DFT results

* SnBa3S4 (Pmm2): r²SCAN refractive index na (E ∥ a) 2.617, n (E ∥ b) 2.404, refractive index for light polarized along the c axis 2.384
* Ag2SiO3 (P212121): r²SCAN refractive index na (E ∥ a) 2.072, n (E ∥ b) 2.106, refractive index for light polarized along the c axis 2.074